Simulation summary

Crystal	System	Theory	Remark	Isotropic ¹⁷⁷Hf hyperfine coupling a [MHz]	Axial ¹⁷⁷Hf hyperfine coupling b (A∥ = a + 2b) [MHz]
baddeleyite-type hafnia	In–vacancy defect pair (In_Hf–Vac_O), charge 0, spin 1/2, on the O site with 3 Hf at a mean 2.08 Å, about C1 symmetry, nucleus: Hf with 6 O at 2.03 to 2.16 Å, 3.86 Å from the atom with the most spin	PBEsol on HSE06 geometries	this charge is never the stable one; the isotropic part lacks core polarization	63.9	5.99